Simulation summary

a-SiO<sub>2</sub> with a surface OH coverage of 4.1 per nm², reaction O-H* + RuO4 → O-RuO3(OH)* at a full inhibitor layer of methanesulfonic acid (bound by MeSO3H + OH* → CH3SO3* + H2O; 3.4 per nm²), less one molecule per cell,, at a gas pressure of 10 Pa, in a 1.45 nm² simulation cell
functional: transition-state theory on optB88-vdW//r²SCAN+rVV10
remark: not checked against measurements; one patch of a glass that a learned potential made; the product can fall back, so it assumes a further step that takes 1 s; the slab has a lower form; with estimated vibrations
common logarithm of the net per-site reaction rate in s⁻¹ at 150 °C, competition from other reactions ignored: -19.1
common logarithm of the net per-site reaction rate in s⁻¹ at 250 °C, competition from other reactions ignored: -17.8
common logarithm of the net per-site reaction rate in s⁻¹ at 350 °C, competition from other reactions ignored: -16.9

amorphous Si<sub>3</sub>N<sub>4</sub> film surface with NH<sub>2</sub> and NH site densities of 4.3 and 4.3 nm⁻², respectively, reaction [C6H4N3]* + HfCp(NMe2)3 → NMe2* + [C6H4N3]Hf(C5H5)(NMe2)2 (HfCp(NMe2)3 = (cyclopentadienyl)tris(dimethylamido)hafnium) at a full inhibitor layer of benzotriazole (bound by benzotriazole + NH2* → C6H4N3* + NH3; 3.4 per nm²), less one molecule per cell,, at a gas pressure of 10 Pa, in a 1.16 nm² simulation cell
functional: transition-state theory on ωB97M-V//r²SCAN+rVV10
remark: not checked against measurements; its edge-sharing tetrahedra may be unusually reactive; one patch of a glass that a learned potential made; the slab has a lower form; with estimated vibrations
common logarithm of the net per-site reaction rate in s⁻¹ at 150 °C, competition from other reactions ignored: -20.8
common logarithm of the net per-site reaction rate in s⁻¹ at 250 °C, competition from other reactions ignored: -18.1
common logarithm of the net per-site reaction rate in s⁻¹ at 350 °C, competition from other reactions ignored: -16.2